Computed values

hydroxylated hexagonal-phase La2O3 (0001) (OH coverage = 10.0 nm⁻²), reaction OH* + HCOOH → O2CH* + H2O (surface group's replacement), 1.20 nm² slab cell | r2SCAN+rVV10 (remark: the product isn't quite the equation's) | length of the newly formed La-O bond in the product 2.75 Å